First-principles data

r2SCAN meta-GGA run on SrNiSn3 (Pmn21) finished: electron occupation of the 3d subshell per nickel atom = 8.9, centroid of the occupied Ni 3d PDOS (EF = 0) = -1.98 eV, electron occupation of the 5s subshell per tin atom = 1.6, centroid of the occupied Sn 5s PDOS (EF = 0) = -7.10 eV, electron occupation of the 5p subshell per tin atom = 2.9, centroid of the occupied Sn 5p PDOS (EF = 0) = -2.51 eV
r²SCAN+U run on Y2FeIrO7 (Imma) finished: electron occupation of the 2p subshell per oxygen atom = 5.0, centroid of the occupied O 2p PDOS (EF = 0) = -3.69 eV
r²SCAN+U run on Bi25FeO39 (P1) finished: electron occupation of the 2p subshell per oxygen atom = 5.0, band center ε_2p − E_VBM of occupied O states = -2.39 eV
r²SCAN+rVV10 run on C11H14N2O5 (P-1, #2) finished: electron occupation of the 2p subshell per nitrogen atom = 2.7, band center ε_2p − E_VBM of occupied N states = -5.94 eV
r²SCAN+rVV10 run on TlCaGeBr5 (C2/c, #15) finished: electron occupation of the 6s subshell per thallium atom = 2.0, band center ε_6s − E_VBM of occupied Tl states = -3.59 eV, electron occupation of the 6p subshell per thallium atom = 0.8, electron occupation of the 4s subshell per germanium atom = 1.9, band center ε_4s − E_VBM of occupied Ge states = -6.00 eV, electron occupation of the 4p subshell per germanium atom = 1.7
r2SCAN meta-GGA run on NaScIn2F6 (R3m, #160) finished: electron occupation of the 2p subshell per fluorine atom = 5.6, band center ε_2p − E_VBM of occupied F states = -4.02 eV
r2SCAN meta-GGA run on Mn4SbSe8 (R-3m, #166) finished: electron occupation of the 3d subshell per manganese atom = 5.3, centroid of the occupied Mn 3d PDOS (EF = 0) = -3.67 eV, electron occupation of the 5s subshell per antimony atom = 1.9, centroid of the occupied Sb 5s PDOS (EF = 0) = -9.09 eV, electron occupation of the 5p subshell per antimony atom = 2.4, electron occupation of the 4p subshell per selenium atom = 4.6
r2SCAN meta-GGA run on Ag5Zn2Sn (Immm) finished: electron occupation of the 5p subshell per tin atom = 3.1, centroid of the occupied Sn 5p PDOS (EF = 0) = -3.47 eV
r2SCAN meta-GGA run on ZnSnP2O7 (P-1, #2) finished: electron occupation of the 3p subshell per phosphorus atom = 1.1, band center ε_3p − E_VBM of occupied P states = -6.90 eV, electron occupation of the 2p subshell per oxygen atom = 5.1, band center ε_2p − E_VBM of occupied O states = -4.56 eV
r²SCAN+rVV10 run on ordered KCaAs0.5P0.5 (P4mm, #99) finished: electron occupation of the 3p subshell per phosphorus atom = 4.9, band center ε_3p − E_VBM of occupied P states = -0.54 eV
r2SCAN meta-GGA run on SmCrS3 (Pnma, #62) finished: electron occupation of the 5d subshell per samarium atom = 1.8, electron occupation of the 3d subshell per chromium atom = 4.7, band center ε_3d − E_VBM of occupied Cr states = -2.56 eV, electron occupation of the 3p subshell per sulfur atom = 4.7, band center ε_3p − E_VBM of occupied S states = -3.28 eV
r²SCAN+rVV10 run on Sn4AsSe7 (Cm, #8) finished: electron occupation of the 5s subshell per tin atom = 1.6, centroid of the occupied Sn 5s PDOS (EF = 0) = -6.62 eV, electron occupation of the 5p subshell per tin atom = 1.9, electron occupation of the 4s subshell per arsenic atom = 1.9, centroid of the occupied As 4s PDOS (EF = 0) = -10.80 eV, electron occupation of the 4p subshell per arsenic atom = 2.8